Pb5S3Se2 in Immm, (010) surface, 12.2 Å film by TPSS -> VBM depth below vacuum 4.45 eV
tetragonal BaZnPF (100) in No. 129, 4.2 Å thick film by RPBE -> VBM depth below vacuum 3.96 eV
Ge3Si in P63mc, (10-10) surface, 10.3 Å film, hydrogen-capped by GGA-PBEsol -> VBM depth below vacuum 4.41 eV
V$_2$O$_5$ (vanadium pentoxide), film with its surfaces parallel to the (010) planes, thickness ≈ 12 Å, S substituted for the outermost O by GGA-PBE -> VBM depth below vacuum 6.60 eV
monoclinic HfSn$_2$S$_5$Se in No. 8, 2D sheet, 2 layers thick by vdW-DF-cx (remark: doubtful) -> VBM depth below vacuum 6.45 eV
InAlSbBi in R3m, (11-20) surface, 6.9 Å film by PBE+D3(BJ) -> VBM depth below vacuum 4.31 eV
triclinic GaAl$_4$AsSb$_4$ (010) in No. 1, 6.5 Å thick film by GGA-PBE -> VBM depth below vacuum 4.94 eV
monoclinic Ag$_2$BrI (100) in No. 12, 12.8 Å thick film by GGA-PBE (remark: doubtful: the cells may differ in a second way, such as a distortion that only some of them made, so their differences needn't come from the stated change) -> VBM depth below vacuum 5.41 eV
Hg2ZnSeTe2 in Imm2, (100) surface, 4.4 Å film by HSEsol -> VBM depth below vacuum 5.61 eV
orthorhombic dicalcium germanide (010), 7.2 Å thick film by r²SCAN -> VBM depth below vacuum 3.26 eV
SnGe3Se2Te2 in Cm, (010) surface, 6.2 Å film by LDA -> VBM depth below vacuum 4.86 eV
trigonal CaMg$_2$Bi$_2$ (0001) in No. 164, 7.6 Å thick film by HSE06@PBE -> VBM depth below vacuum 4.17 eV